According to HSE06, Al$_{4}$AsNP$_{2}$ (Pmm2) (+1% [001] uniaxial strain) has a calculated energy gap of 1.49 eV.